First-principles data

cubic cadmium polonide (F-43m), electrons in the conduction band
functional: HSE06 + SOC
thermopower at 900 K for a doping level of 1e+18 cm⁻³: -54 uV/K
thermopower at 900 K for a doping level of 1e+19 cm⁻³: -84 uV/K